Computed values

## Ru(dmpd)2* → Ru(CH3C(CH)CHC(CH2)CH3)(dmpd)* + H* step on a ruthenium(0001) surface precovered with 7.5 CO per nm², 1.59 nm² cell, dmpd: 2,4-dimethylpentadienyl
rev-vdW-DF2 results
remark: this method missed its lab check on clean surfaces' barriers
Ea from the adsorbed reactant: 0.82 eV
ETS(covered) − ETS(clean), both relative to the gas phase: 0.37 eV

## HCOOH* → COOH* + H* on Rh(111) precovered with 3.0 PF3/nm², supercell area of 1.01 nm²
r2SCAN+rVV10//rev-vdW-DF2 results
remark: the same calculation in rev-vdW-DF2 missed its lab check on clean surfaces' barriers; the slab's lower magnetic state isn't used
Ea from the adsorbed reactant: 0.37 eV
activation energy of the reverse reaction from the separately adsorbed products: 1.10 eV

## H-elimination step cyclo[C(CH3)CH2CH2CH2CH]* → cyclo[C(CH3)CH2CH2CHCH]* + H* on an Ir(100) slab
r2SCAN+rVV10//rev-vdW-DF2 results
remark: the same calculation in rev-vdW-DF2 missed its lab check
Ea from the adsorbed reactant: 0.35 eV
ETS − E(gas-phase reactant): -1.78 eV